First-principles data

Q: What does LAK give for Ni₅Fe₃ in Amm2?
A: The density of states within about 0.4 eV of the Fermi energy is 0.710 states/eV per atom, the spin polarisation in the vicinity of the Fermi level is -67.41 % and the maximum site-projected spin moment is 2.965 μB.

Task: estimate the r²SCAN result for vanadium incorporated on the niobium sublattice in NbTa₂C₃ in P3̄m1 (substituted fraction x = 1/4).
Answer: density of states within about 0.4 eV of the Fermi energy 0.334 states/eV per atom

Task: estimate the PBE+D3(BJ) result for W₃TaS₄Se₄ in P3m1.
Answer: density of states within about 0.4 eV of the Fermi energy 0.196 states/eV per atom

Q: What does r²SCAN give for the point defect Au_{Cu} (site 3 of 3) in In₂Cu₃Pd₃ in Pmm2 (doped with 8.33% gold)?
A: The density of states within about 0.4 eV of the Fermi energy is 0.317 states/eV per atom.

Q: What does LDA give for the point defect Zn_{Cu} (next to 4 Co, 4 Cu and 4 Fe) in Cu₃Co₃Fe₂ in P4mm (doped with 16.7% zinc)?
A: The density of states within about 0.4 eV of the Fermi energy is 0.957 states/eV per atom, the spin polarisation in the vicinity of the Fermi level is -37.78 %, the cell spin magnetic moment is 18.41 μB and the maximum site-projected spin moment is 2.504 μB.

Q: What does GGA-PBE give for NbTiO₄ in F222 (remark: doubtful)?
A: The density of states within about 0.4 eV of the Fermi energy is 0.492 states/eV per atom and the spin polarisation in the vicinity of the Fermi level is 46.56 %.

Q: What does GGA-PBEsol give for the neutral point defect Va_{Ti} in TiHfN in Cmmm (periodic cell with 24 atoms)?
A: The density of states within about 0.4 eV of the Fermi energy is 0.563 states/eV per atom.

Q: What does r²SCAN give for the neutral point defect Cᵢ in YCBr in C2/m (periodic cell with 24 atoms)?
A: The density of states within about 0.4 eV of the Fermi energy is 0.130 states/eV per atom.

Task: estimate the TPSS result for P substituting for S (next to 6 Mo) in ZrMoCS in P-6m2 (25% P).
Answer: density of states within about 0.4 eV of the Fermi energy 0.468 states/eV per atom

Task: estimate the PBE+D3(BJ) result for the point defect I_{Se} (site 2 of 3) in W₂Nb₂S₅Se₃ in P3m1 (substituted fraction x = 1/9) (remark: doubtful).
Answer: density of states within about 0.4 eV of the Fermi energy 0.337 states/eV per atom

Q: What does r²SCAN give for WTiGe₂Si₂ in C2?
A: The density of states within about 0.4 eV of the Fermi energy is 0.327 states/eV per atom.

Q: What does r²SCAN give for Zr₂CS MAX phase?
A: The density of states within about 0.4 eV of the Fermi energy is 0.234 states/eV per atom.

Q: What does LDA (VWN) give for Ge substituting for Sb in MgAgSb in F-43m (1 in 8)?
A: The density of states within about 0.4 eV of the Fermi energy is 0.167 states/eV per atom.

Task: estimate the r²SCAN result for a neutral La vacancy in ThCr2Si2-type LaCo2P2 in I4/mmm (25-atom cell).
Answer: density of states within about 0.4 eV of the Fermi energy 0.620 states/eV per atom, spin polarisation in the vicinity of the Fermi level 25.23 %, cell spin magnetic moment 5.252 μB and maximum site-projected spin moment 0.527 μB

Q: What does GGA-PBEsol give for the point defect Ga_{Si} in Cu₂LaSi₂ in I4/mmm (substituted fraction x = 1/10)?
A: The density of states within about 0.4 eV of the Fermi energy is 0.307 states/eV per atom.

Task: estimate the r²SCAN result for SnTi₂ZrTe₈ in P2/m.
Answer: density of states within about 0.4 eV of the Fermi energy 0.434 states/eV per atom

Task: estimate the GGA-PBEsol result for Nb₂TaHfN₄ in P3m1.
Answer: density of states within about 0.4 eV of the Fermi energy 0.236 states/eV per atom

Q: What does GGA-PBEsol give for MnCo in P4/mmm?
A: The density of states within about 0.4 eV of the Fermi energy is 1.336 states/eV per atom, the spin polarisation in the vicinity of the Fermi level is 20.57 %, the polycrystalline shear modulus in the Voigt-Reuss-Hill approximation is 183.4 GPa, the Young's modulus (Voigt–Reuss–Hill average) is 452.8 GPa, the maximum site-projected spin moment is 0.802 μB and the Hill-averaged Poisson ratio is 0.235.

Q: What does r2SCAN+SOC give for the point defect Pb_{Ti} (next to 2 C and 4 N) in Ti₂CN in Pmmn (doped with 25% lead)?
A: The density of states within about 0.4 eV of the Fermi energy is 0.309 states/eV per atom.

Task: estimate the RPBE result for a neutral Li interstitial in Sn4SiGe3 in P3m1 (32-atom cell).
Answer: density of states within about 0.4 eV of the Fermi energy 0.161 states/eV per atom

Q: What does GGA-PBE give for the point defect P_{N} (site 2 of 4) in WNb₄CN₄ in P3m1 (substituted fraction x = 1/16)?
A: The density of states within about 0.4 eV of the Fermi energy is 0.234 states/eV per atom.

Task: estimate the TPSS result for TaTiSi₄ in F222.
Answer: density of states within about 0.4 eV of the Fermi energy 0.272 states/eV per atom

Q: What does LAK give for Ni substituting for Fe in LaFeSi in P4/nmm (1 in 8)?
A: The density of states within about 0.4 eV of the Fermi energy is 0.673 states/eV per atom.

Q: What does LDA give for VB₂ in Cmmm?
A: The density of states within about 0.4 eV of the Fermi energy is 0.386 states/eV per atom.